With AM05, we obtain for Sn3Mg (No. 139) (remark: doubtful) a density of states within about 0.2 eV of the Fermi energy of 0.514 states/eV per atom and an average v_F of 10.30 10⁵ m/s.